Within HSE06 on r2SCAN geometries, an O atom (bonded to 4 In; 2.70 Å from the defect) at interstitial H (charge -1; as H on metal; nearest metals In at 1.7 Å, In at 2.0 Å, In at 3.0 Å, In at 3.3 Å and In at 3.4 Å) in amorphous In-Ga-O with In:Ga = 3:1 (remark: such values missed their lab check; a learned potential made the glass; usually not the lowest form at this charge) is found to have a ¹⁷O C_Q of -3.28 MHz. Within HSE06 on r2SCAN geometries, an O atom (bonded to 2 Ga and 1 Zn; 3.68 Å from the defect) at an O vacancy (charge +2; the missing O was bonded to 2 Ga and 1 Zn; nearest metals Zn at 2.0 Å, Ga at 2.3 Å, Ga at 2.6 Å, In at 3.0 Å and Ga at 3.7 Å) in amorphous oxide with a metal composition of In:Ga:Zn = 1:4:1 (remark: such values missed their lab check; a learned potential made the glass; includes a lasting rearrangement of the glass) is found to have a ¹⁷O C_Q of 5.58 MHz. Within LAK on r2SCAN geometries, an O atom (bonded to 2 In and 1 Zn; to 2 In and 2 Zn without the defect; 3.08 Å from the defect) at an O vacancy (charge +2; the missing O was bonded to 3 In and 1 Zn; nearest metals In at 2.3 Å, In at 2.3 Å, In at 2.6 Å, Zn at 2.7 Å and In at 3.3 Å) in amorphous In-Zn-O with In:Zn = 2:1 (remark: such values missed their lab check; a learned potential made the glass; includes a lasting rearrangement of the glass) is found to have a ¹⁷O C_Q of 5.19 MHz. An O atom (bonded to 2 Ga and 1 Zn; 3.78 Å from the defect) at an O vacancy holding two H (charge 0; as two H on metals; the missing O was bonded to 3 Ga; nearest metals Ga at 1.9 Å, Ga at 2.1 Å, Ga at 2.6 Å, Ga at 3.0 Å and Ga at 3.4 Å) in amorphous Ga-Zn-O with Ga:Zn = 5:1 was studied in LAK on r2SCAN geometries (remark: such values missed their lab check; a learned potential made the glass; the sign means little, as η is near 1), where its ¹⁷O C_Q equals -4.13 MHz.